DFT results

vdW-DF2 gives FeGa₂O₄ in P-3m1 a calculated bandgap of 0.00 eV. DFT-HSE06 gives In₃GaAlN₅ in R3m a calculated bandgap of 1.19 eV. r2SCAN+D3(BJ)-ATM predicts that BeAg₂SnTe₄ in I-42m (shear strain of +0.75% between the [100] and [001] directions) has a calculated bandgap of 0.00 eV. mBEEF gives Ru₂NiAl₃ in P-3m1 (external pressure of 5 GPa) a calculated bandgap of 0.00 eV. DFT (LDA) predicts that Cs₃ClBr₂ in Immm has a calculated bandgap of 3.99 eV. HSE06+D3(BJ) predicts that SOI2 in P21/m has a calculated bandgap of 2.08 eV. vdW-DF3-opt2 gives WTlOI₄ in C2/m a calculated bandgap of 0.00 eV. DFT-r2SCAN predicts that LiYSe₂ in I4₁/amd has a calculated bandgap of 2.01 eV. HSE06+D3 predicts that 2H-WSe2 in P63/mmc (+2.4% shear strain between [11-20] and [1-100]) has a calculated bandgap of 1.52 eV. Experiment gives WSe2 (P63/mmc) a band gap of 1.2 eV (n-type). r2SCAN-L predicts that NbV₃C₄ in Pm-3m has a calculated bandgap of 0.00 eV. DFT-HSE06 predicts that SrCu₂Te₂ in P-3m1 has a calculated bandgap of 1.84 eV. rev-vdW-DF2 gives BSe in R-3m a calculated bandgap of 1.76 eV.